Simulation summary

Within HSE06-D3(BJ)//r2SCAN+rVV10, the reaction NH3 → NH2* + H* (dissociative adsorption) on clean, OH-free siloxane surface of α-quartz SiO2(0001) (1.44 nm² cell) (remark: one edge is a state of the slab's back) is found to have a calculated gap of the thin slab with its surface states (before the step) of 7.71 eV, a highest occupied level of the slab (before the step, relative to vacuum) of -9.71 eV and a lowest unoccupied level of the slab (before the step, relative to vacuum) of -2.00 eV.
The etch step (*O)2Si(OH)2 + H2O(g) + H2O(g) → (*O)Si(OH)3 + *OH + H2O(g) (H2O breaking the Si-O back bond, with a second H2O as the proton's relay; once the site has reacted with 1 H2O) on amorphous Si2N2O with 1.7 NH2, 3.4 OH and 3.4 NH per nm² (at the Si that starts bonded to O at 1.61, O at 1.62, O at 1.64 and O at 1.65 Å, whose 1.65 Å bond breaks, 1.18 nm² cell) was studied in HSE06-D3(BJ)//r2SCAN+rVV10 (remark: one patch of a glass that a learned potential made; one site of one small amorphous model; the reference surface relaxed to a lower form; the surface is metastable, as it has a lower form), where its calculated gap of the thin slab with its surface states (before the step) equals 5.21 eV, its highest occupied level of the slab (before the step, relative to vacuum) equals -6.57 eV, its lowest unoccupied level of the slab (before the step, relative to vacuum) equals -1.35 eV and its calculated gap of the thin slab with its surface states (at the transition state) equals 5.20 eV.
The etch step (*Si)3Si• + CF3I(g) → (*Si)3SiI + CF3(g) (the dangling bond taking I from CF3I) on slab of Si(111) whose top-layer atoms are each capped with one H (1.15 nm² cell) was studied in HSE06-D3(BJ)//r2SCAN+rVV10 (remark: for a side route, as the step probably has no barrier; its k-points omit Γ, so the gap may be too wide), where its calculated gap of the thin slab with its surface states (at the transition state) equals 1.03 eV.
The etch step *GeF2 + *O + HF(g) + H2O(g) → *GeF2-F + *O-H + H2O(g) (HF splitting its H-F bond over GeF2 and O, with H2O as the proton's relay) on fluorinated rutile GeO2(110) with 5.6 terminal and 5.6 bridging F per nm² (at a site with one Ge that starts bonded to O at 1.84, O at 1.84, O at 1.86, O at 1.86, F at 1.92 and F at 1.92 Å, 1.07 nm² cell) was studied in HSE06-D3(BJ)//r2SCAN+rVV10 (remark: other bonds change too; sensitive to the slab's thickness; the saddle covers only part of the step), where its calculated gap of the thin slab with its surface states (at the transition state) equals 4.04 eV.
The etch step (*Si)2(*SiCl)GeCl + HCl(g) → (*Si)(*SiCl)GeCl2 + *SiH (HCl breaking the Ge-Si back bond) on Cl/Si0.5Ge0.5(100)-(2×1) at a coverage of one Cl on each dimer atom (at the Ge that starts bonded to Cl at 2.16, Si at 2.40, Si at 2.41 and Si at 2.46 Å, whose 2.41 Å bond breaks, 1.22 nm² cell) was studied in HSE06-D3(BJ)//r2SCAN+rVV10 (remark: its k-points omit Γ, so the gap may be too wide; one random arrangement of the alloy), where its calculated gap of the thin slab with its surface states (before the step) equals 1.89 eV, its highest occupied level of the slab (before the step, relative to vacuum) equals -6.59 eV, its lowest unoccupied level of the slab (before the step, relative to vacuum) equals -4.69 eV, its calculated gap of the thin slab with its surface states (at the transition state) equals 1.61 eV and its calculated gap of the thin slab with its surface states (with the products adsorbed) equals 1.94 eV.
Within r2SCAN+rVV10, the etch step (*N)SiF3 + COF2(g) → *N(COF) + SiF4(g) (COF2 breaking the last Si-N back bond; once the site has reacted with 2 HF) on β-Si3N4(0001) with a mixed termination of 6.0 NH and 6.0 F per nm² (1.50 nm² cell) (remark: one edge is a state of the slab's back) is found to have a calculated gap of the thin slab with its surface states (before the step) of 4.62 eV, a calculated gap of the thin slab with its surface states (at the transition state) of 4.23 eV and a calculated gap of the thin slab with its surface states (after the step, with any gaseous product gone) of 4.62 eV.